Calculated properties

Sc₃Hf₂N₄ (space group C2/m) | vdW-DF2 | density of states within about 0.2 eV of the Fermi level 0.332 states/eV per atom
MnAg₃S₄ (space group I4̄2m) | GGA-PBEsol | density of states within about 0.2 eV of the Fermi level 0.283 states/eV per atom | spin polarisation near the Fermi level 82.32 % | shear modulus (Hill average) 10.86 GPa | Young's modulus (Hill average) 31.01 GPa | elastic constant C11 88.04 GPa | elastic constant C12 70.20 GPa
VRh₅ (space group Cmmm), (010)-oriented surface, 5.6 Å thick film | r2SCAN+SOC | density of states within about 0.2 eV of the Fermi level 0.933 states/eV per atom
Ni₂AgCuIn₈ (space group P422), (110)-oriented surface, 9.3 Å thick film | HISS (remark: doubtful) | density of states within about 0.2 eV of the Fermi level 0.451 states/eV per atom
Zr6VGa2, (10-10) film, about 13 Å thick (on the ordered crystal's own axes), with Al for the outermost Ga | GGA-PBEsol | density of states within about 0.2 eV of the Fermi level 1.136 states/eV per atom | spin polarisation near the Fermi level 0.73 % | largest spin moment on one atom 0.075 μB
LaScZn₂ (space group P4/mmm), (110)-oriented surface, 4.9 Å thick film | GGA-PBEsol | density of states within about 0.2 eV of the Fermi level 1.427 states/eV per atom
Ta₄WRu (space group P4/mmm), (110)-oriented surface, 4.5 Å thick film | MS-B86bl | density of states within about 0.2 eV of the Fermi level 1.366 states/eV per atom
VMoP₂ (space group P3̄m1), (101̄0)-oriented surface, 8.1 Å thick film | r²SCAN | density of states within about 0.2 eV of the Fermi level 0.697 states/eV per atom
TaSn₂S₄Se₂ (space group C2/m) | rVV10 | density of states within about 0.2 eV of the Fermi level 0.277 states/eV per atom | shear modulus (Hill average) 20.27 GPa | Young's modulus (Hill average) 51.14 GPa | Poisson's ratio (Hill average) 0.262
Ta4CoAl (space group P4/mcc), (101) surface, 7.8 Å film | HISS | density of states within about 0.2 eV of the Fermi level 0.614 states/eV per atom
TiNb3C2As2 (space group P3m1), (11-20) surface, 8.2 Å film | optB88-vdW | density of states within about 0.2 eV of the Fermi level 0.572 states/eV per atom
Sc₃Ir₂Co (space group Cmmm), (010)-oriented surface, 13.4 Å thick film | r2SCAN+rVV10 | density of states within about 0.2 eV of the Fermi level 0.545 states/eV per atom | spin polarisation near the Fermi level -16.11 % | largest spin moment on one atom 1.554 μB
Fe₅Co₃Pd₂ (space group P4/mmm), (101)-oriented surface, 10.8 Å thick film | HSE | density of states within about 0.2 eV of the Fermi level 0.241 states/eV per atom | spin polarisation near the Fermi level -14.17 %
RhCu₄Al₅ (space group P4/m), (101)-oriented surface, 10.9 Å thick film | optPBE-vdW | density of states within about 0.2 eV of the Fermi level 0.321 states/eV per atom
Pd₆InBi₂, (101̄0)-oriented film, film thickness ~13 Å, plane indexed on the ordered lattice, Ag replacing the outermost Pd atoms | HSE | density of states within about 0.2 eV of the Fermi level 0.380 states/eV per atom
Ba₄Zn₂In (space group R3̄m), (101̄1)-oriented surface, 9.8 Å thick film | PBEsol+D3(BJ) | density of states within about 0.2 eV of the Fermi level 0.901 states/eV per atom
SrAg₂GaSi (space group I4mm), (100)-oriented surface, 4.4 Å thick film | rev-vdW-DF2 (remark: doubtful) | density of states within about 0.2 eV of the Fermi level 0.462 states/eV per atom
Ti₃TaNb₂Ru₆ (space group P3̄m1), (101̄0)-oriented surface, 3.8 Å thick film | GGA-PBEsol (remark: doubtful) | density of states within about 0.2 eV of the Fermi level 0.952 states/eV per atom
Y₅ScCu₄ (space group P4/mmm) | GGA-PBEsol | density of states within about 0.2 eV of the Fermi level 0.821 states/eV per atom | shear modulus (Hill average) 35.76 GPa | Young's modulus (Hill average) 91.15 GPa | elastic constant C11 120.4 GPa | elastic constant C12 43.51 GPa | elastic constant C13 45.04 GPa
Pt2AgZn2 (space group P4/mbm) | rev-vdW-DF2 | density of states within about 0.2 eV of the Fermi level 0.264 states/eV per atom
CeCoGeH (space group P4/nmm) | LDA | density of states within about 0.2 eV of the Fermi level 1.852 states/eV per atom
Co₅NiGa₆ (space group Cmmm), (010)-oriented surface, 18.1 Å thick film | GGA-PBEsol | density of states within about 0.2 eV of the Fermi level 0.607 states/eV per atom | spin polarisation near the Fermi level 11.16 % | largest spin moment on one atom 0.259 μB
ZrPd₂Au (space group I4/mmm), (100)-oriented surface, 8.1 Å thick film | r²SCAN | density of states within about 0.2 eV of the Fermi level 0.807 states/eV per atom
Pd₈AgTe₂ (space group C2/m), (100)-oriented surface, 13.8 Å thick film | GGA-PBEsol | density of states within about 0.2 eV of the Fermi level 0.558 states/eV per atom
RuNi₄Ga₅ (space group P4/mmm), (110)-oriented surface, 6.2 Å thick film | GGA-PBEsol | density of states within about 0.2 eV of the Fermi level 0.594 states/eV per atom
MnNi2 (space group I41/amd), (001) surface, 10.8 Å film | LDA | density of states within about 0.2 eV of the Fermi level 1.087 states/eV per atom | spin polarisation near the Fermi level 38.75 % | largest spin moment on one atom 3.539 μB
ordered TaW₀.₅Mo₀.₅ (space group P4mm), (110)-oriented surface, 6.8 Å thick film | v2-sregTM | density of states within about 0.2 eV of the Fermi level 1.030 states/eV per atom
Hf4Ru5Sn (space group P4/mmm), (110) surface, 9.1 Å film | LDA (remark: doubtful) | density of states within about 0.2 eV of the Fermi level 0.630 states/eV per atom
Ag₂Cu₃ (space group R3̄m), (101̄1)-oriented surface, 7.0 Å thick film | vdW-DF-cx (remark: doubtful) | density of states within about 0.2 eV of the Fermi level 0.297 states/eV per atom
Ag3Sn4 (space group C2/m), (001) surface, 11.1 Å film | HSE | density of states within about 0.2 eV of the Fermi level 0.294 states/eV per atom
AgInSn (space group R3m) | GGA-PBEsol | density of states within about 0.2 eV of the Fermi level 0.421 states/eV per atom | mean Fermi velocity 10.68 10⁵ m/s | elastic constant C11 58.03 GPa | elastic constant C12 53.69 GPa | elastic constant C13 61.50 GPa | elastic constant C33 75.59 GPa
tetragonal antiperovskite Cr₃NAs, (100)-oriented surface, 10.5 Å thick film | r2SCAN+rVV10 (remark: doubtful: the cells may be in different spin or electronic states, so their differences needn't come from the stated change) | density of states within about 0.2 eV of the Fermi level 0.389 states/eV per atom | spin polarisation near the Fermi level 54.63 % | largest spin moment on one atom 2.914 μB